Calculated properties

We ran r2SCAN on orthorhombic Y5Ir2Te2 (Cmce, no. 64) and found that its compression modulus is 71 GPa. When orthorhombic Hf4GaN2 (Cmcm, no. 63) is calculated with PBEsol, the compression modulus is 194 GPa. When orthorhombic CuGeAsS (Pmn21, no. 31) is calculated with r2SCAN, the compression modulus is 76 GPa. We ran r2SCAN on gruzdevite (Cu6Hg3Sb4S12) and found that its compression modulus is 59 GPa. When trigonal C5N6 (P3221, no. 154) is calculated with r2SCAN, the compression modulus is 6 GPa. We ran r2SCAN on ScCrC2 (P63/mmc) and found that its compression modulus is 190 GPa. We ran r2SCAN on triclinic FeIn17Mo3O36 (P1, no. 1) and found that its compression modulus is 163 GPa. When Zr5Hg4 (P63/mcm) is calculated with r2SCAN, the compression modulus is 110 GPa. We ran r²SCAN+rVV10 on orthorhombic ordered BaTe0.5Se1.5 (Immm, no. 71) and found that its compression modulus is 40 GPa. When Mg5ZnN4 (Pmmn) is calculated with r2SCAN, the compression modulus is 123 GPa. When triclinic UV2O6 (P-1, no. 2) is calculated with r²SCAN+U, the compression modulus is 210 GPa. We ran r²SCAN+rVV10 on La2S3 (Pnma) and found that its compression modulus is 77 GPa.